Simulation summary

Crystal, Space group, Case, Method, Remark, Result, expt.
fcc Au, -, -1.5% biaxial strain in the (001) plane, DFT (PBEsol), -, DOS within ~0.2 eV of E_F 0.284 states/eV per atom; mean Fermi speed 13.41 10⁵ m/s; strain energy per atom 1.582 meV/atom; avg. in-plane stress (+ = tension) -1.103 GPa, -
Ba2PbSnO6, P4/mmm, +1% biaxial strain in the (001) plane, SCAN, doubtful, DOS within ~0.2 eV of E_F 0.039 states/eV per atom, -
monoclinic TaSi₃C₄, "Pm, No. 6", at 3 GPa, DFT (PBEsol), -, DOS within ~0.2 eV of E_F 0.308 states/eV per atom, -
Ni4Bi3Sb, P-6m2, -, DFT (PBEsol), -, DOS within ~0.2 eV of E_F 0.626 states/eV per atom, -
tetragonal HfTaO₄, "P4̄m2, No. 115", -, r2SCAN+rVV10, -, DOS within ~0.2 eV of E_F 0.693 states/eV per atom, -
Hf₂TiSe₆, -, "two-dimensional structure, -1% uniaxial strain in its plane, at right angles to a shortest lattice vector", DFT-LDA, doubtful, DOS within ~0.2 eV of E_F 0.154 states/eV per atom, -
orthorhombic TaNiH, "Amm2, No. 38", -, DFT (PBE), -, DOS within ~0.2 eV of E_F 0.740 states/eV per atom; mean Fermi speed 4.004 10⁵ m/s, -
cubic VFeCoGe, "F4̄3m, No. 216", -1.5% uniaxial strain along [111], DFT (PBEsol), -, DOS within ~0.2 eV of E_F 0.531 states/eV per atom; mean Fermi speed 1.865 10⁵ m/s; spin polarization near E_F 78.09 %; largest atomic spin magnetic moment 1.097 μB, -
cubic VPt₃, "Pm3̄m, No. 221", -, AM05, -, DOS within ~0.2 eV of E_F 1.066 states/eV per atom; mean Fermi speed 2.692 10⁵ m/s; spin polarization near E_F 74.09 %; largest atomic spin magnetic moment 1.314 μB, "VPt3 (phase not stated): ordered moment 1 μB (for V, 1.7 K, atomically ordered)"
Li2Mg4PtNi, R-3m, -, PW91, -, DOS within ~0.2 eV of E_F 0.419 states/eV per atom, -
TiVO₄, -, "two-dimensional structure, -0.75% uniaxial strain in its plane, at right angles to a shortest lattice vector", WC, -, DOS within ~0.2 eV of E_F 0.575 states/eV per atom; spin polarization near E_F 99.99 %; largest atomic spin magnetic moment 0.761 μB, -
trigonal TaMoN₂, "P3m1, No. 156", -0.5% uniaxial strain along [0001], DFT (PBEsol), -, DOS within ~0.2 eV of E_F 0.318 states/eV per atom; strain energy per atom 0.564 meV/atom; uniaxial stress σ (positive in tension) -3.316 GPa, -
monoclinic Ba₂RuSnO₆, "C2/m, No. 12", on the lattice of Sr2RuSnO6, WC, -, DOS within ~0.2 eV of E_F 0.420 states/eV per atom; spin polarization near E_F -95.17 %; largest atomic spin magnetic moment 1.333 μB, -
NbSe₂, -, "two-dimensional structure, +1.2% uniaxial strain in its plane, at right angles to a shortest lattice vector", revPBE, -, "DOS within ~0.2 eV of E_F 0.932 states/eV per atom; strain energy per atom 1.122 meV/atom; σ_2D (uniaxial, tensile positive) 0.891 N/m", -
Cu2CoAl, P3m1, on the lattice of Ir2CoAl, DFT (PBEsol), -, DOS within ~0.2 eV of E_F 0.773 states/eV per atom; mean Fermi speed 3.100 10⁵ m/s; spin polarization near E_F -44.27 %; unscreened plasma energy averaged over polarisation directions 5.052 eV; Drude plasma frequency for light polarized in the basal plane 4.890 eV; ω_p ∥ c 5.362 eV, -
ReZn, Pm-3m, on the lattice of MnZn, DFT (PBEsol), -, DOS within ~0.2 eV of E_F 0.724 states/eV per atom; mean Fermi speed 6.315 10⁵ m/s, -
Sc4Ir2InAl, Pmmm, -, DFT (PBEsol), -, DOS within ~0.2 eV of E_F 0.562 states/eV per atom, -
WN, P63/mmc, -, DFT (PBEsol), -, DOS within ~0.2 eV of E_F 0.392 states/eV per atom; mean Fermi speed 8.215 10⁵ m/s; shear modulus (VRH average) 252.0 GPa; E_Hill 628.3 GPa; energy relative to the WC-type phase -110.1 meV/atom; Voigt-Reuss-Hill Poisson ratio ν_VRH 0.247, WN (phase not stated): Young's modulus 390 GPa (single crystal)
trigonal Ga₄NAs₃, "P3m1, No. 156", -, DFT (PBEsol), -, DOS within ~0.2 eV of E_F 0.081 states/eV per atom, -
cubic RbNbF₃, "Pm3̄m, No. 221", +2.4% uniaxial strain along [110], DFT (r2SCAN), -, DOS within ~0.2 eV of E_F 1.207 states/eV per atom, -
face-centered cubic Zr, -, -, DFT (PBEsol), -, DOS within ~0.2 eV of E_F 1.429 states/eV per atom; mean Fermi speed 5.063 10⁵ m/s; shear modulus (VRH average) 33.51 GPa; E_Hill 90.05 GPa; total energy with respect to the P6/mmm structure 41.81 meV/atom; Voigt-Reuss-Hill Poisson ratio ν_VRH 0.344, "Zr (P63/mmc): Young's modulus 90 GPa; Zr (hcp, P63/mmc): shear modulus 35 GPa; Zr (α, hcp, P63/mmc): Poisson's ratio 0.33 (polycrystal)"
monoclinic CoPtNi₂, "C2/m, No. 12", -, DFT (PBE), -, DOS within ~0.2 eV of E_F 1.287 states/eV per atom; mean Fermi speed 2.523 10⁵ m/s; spin polarization near E_F -72.66 %; largest atomic spin magnetic moment 1.760 μB, -
hexagonal TiSe, "P6₃/mmc, No. 194", +2.4% biaxial strain in the (0001) plane, DFT (PBEsol), -, DOS within ~0.2 eV of E_F 0.712 states/eV per atom; mean Fermi speed 2.546 10⁵ m/s; strain energy per atom 10.73 meV/atom; avg. in-plane stress (+ = tension) 4.015 GPa, -
GaSb, Fm-3m, -, DFT (PBEsol), -, DOS within ~0.2 eV of E_F 0.558 states/eV per atom; mean Fermi speed 11.77 10⁵ m/s, -